Computed values

PBE run on CuPt-ordered InAlP2 [R3m], (11-20) surface, 8.1 Å film finished: average nearest-neighbor distance ⟨d_NN⟩ = 2.406 Å, film thickness measured between the outermost atomic centers = 6.817 Å, minimum distance between any two atoms = 2.347 Å
PBEsol run on chalcopyrite CuInSe2 [I-42d], (110) surface, 8.2 Å film finished: average nearest-neighbor distance ⟨d_NN⟩ = 2.401 Å, film thickness measured between the outermost atomic centers = 6.647 Å, minimum distance between any two atoms = 2.305 Å
PBEsol run on Ru2Rh(001) [Cmcm], t_film = 10.7 Å finished: average nearest-neighbor distance ⟨d_NN⟩ = 2.595 Å, film thickness measured between the outermost atomic centers = 8.525 Å, minimum distance between any two atoms = 2.568 Å
PBE+D3(BJ) run on WMo2S6 [Cm], sheet, 1 layer finished: average nearest-neighbor distance ⟨d_NN⟩ = 2.404 Å, height difference Δz between the highest and lowest atoms = 3.139 Å, unit cell dimension a = 5.466 Å
PBE run on Pb4SnS4Se [I4mm], (100) surface, 4.3 Å film finished: average nearest-neighbor distance ⟨d_NN⟩ = 2.742 Å, film thickness measured between the outermost atomic centers = 2.442 Å, minimum distance between any two atoms = 2.683 Å
PBEsol run on TaP4(001) [C2/c], t_film = 11.1 Å finished: average nearest-neighbor distance ⟨d_NN⟩ = 2.246 Å, film thickness measured between the outermost atomic centers = 9.335 Å, minimum distance between any two atoms = 2.193 Å
PBEsol run on HfTiN(100) [Pmn21], t_film = 6.2 Å finished: average nearest-neighbor distance ⟨d_NN⟩ = 2.023 Å, film thickness measured between the outermost atomic centers = 4.573 Å, minimum distance between any two atoms = 1.899 Å
PBEsol run on MgZn2Te3, slab cut parallel to the (100) plane, around 11 Å thick, {110} surface in the parent cubic setting, substitutional Se on the outermost Te sites finished: average nearest-neighbor distance ⟨d_NN⟩ = 2.532 Å, height difference Δz between the highest and lowest atoms = 8.677 Å, distance from a substituted site to the nearest host atom in the film = 2.422 Å
PBE run on strontium carbonate(110) [Pnma], t_film = 11.2 Å finished: average nearest-neighbor distance ⟨d_NN⟩ = 1.531 Å, film thickness measured between the outermost atomic centers = 11.00 Å, minimum distance between any two atoms = 1.272 Å
PBE+D3(BJ) run on niobium diselenide [P63/mmc], 2D sheet, N = 4 layers finished: average nearest-neighbor distance ⟨d_NN⟩ = 2.593 Å, height difference Δz between the highest and lowest atoms = 22.36 Å, mean interlayer distance = 6.327 Å
PBE run on LiNbO3-type magnesium metasilicate(11-20), t_film = 4.9 Å finished: average nearest-neighbor distance ⟨d_NN⟩ = 1.786 Å, film thickness measured between the outermost atomic centers = 4.145 Å, minimum distance between any two atoms = 1.657 Å
PBEsol run on ZrAgGe(001) [I4/mmm], t_film = 7.2 Å finished: average nearest-neighbor distance ⟨d_NN⟩ = 2.740 Å, film thickness measured between the outermost atomic centers = 4.713 Å, minimum distance between any two atoms = 2.740 Å